Q: What does r2SCAN give for BeCdSSe (space group R3m)?
A: The average electron effective mass is 0.19 m_0.

Q: What does LDA give for ordered Mg$_{0.5}$Cd$_{0.5}$S$_{0.5}$Se$_{0.5}$ (space group P3m1)?
A: The volume is 24.4 Å^3/atom.